r²SCAN+rVV10 predicts that a neutral Se vacancy in BaTaSe3 (space group P63/mmc) (Se-rich) has a formation enthalpy of 2.78 eV.
HSE06 gives the complex formed by W substituting for Hf and a H interstitial in ordered Hf0.5Zr0.5O2 (space group No. 7) (ordered alloy) (remark: some electrons of W_Hf–H_i(-5) may be the host's own; W_Hf–H_i(-5) may not be converged; the host may rearrange around W_Hf–H_i(-5); some electrons of W_Hf(-6) may be the host's own; W_Hf(-6) may not be converged; the host may rearrange around W_Hf(-6)) an E_b (Fermi level at the conduction band minimum, energy cost of separating the pair) of 0.17 eV.
r2SCAN predicts that the (111) facet of rock-salt ScAs (space group No. 225) (top layer a half layer of As, then Sc) has a mean tensile surface stress (τ_11 + τ_22)/2 of -0.6 N/m.
r²SCAN with HSE06 band edges predicts that a Na interstitial in m-ZrO2 (remark: further charges may be stable) has an emission linewidth at 300 K for hole capture by the 0 charge state of 0.58 eV.